PET-OMAD-S (machine-learned potential) predicts that defect chalcopyrite CdGa<sub>2</sub>Se<sub>4</sub> (+3% biaxial strain in the (001) plane) has an energy relative to the unstrained cell of 5.443 meV/atom and a mean in-plane stress, positive in tension of 1.121 GPa.
PBE gives InAlO<sub>3</sub> (Cm) (+1% biaxial strain in the (010) plane) an energy relative to the unstrained cell of 1.773 meV/atom and a mean in-plane stress, positive in tension of 2.719 GPa.
PBEsol gives LaLuAl<sub>2</sub>O<sub>6</sub> (Imm2) (-1% biaxial strain in the (100) plane) an energy relative to the unstrained cell of 3.142 meV/atom and a mean in-plane stress, positive in tension of -4.568 GPa.
PET-OMat-S+D3(BJ) (machine-learned potential) predicts that HfZr<sub>2</sub>TiO<sub>8</sub> (Pm) (-1.5% biaxial strain in the (100) plane) has an energy relative to the unstrained cell of 5.785 meV/atom and a mean in-plane stress, positive in tension of -5.617 GPa.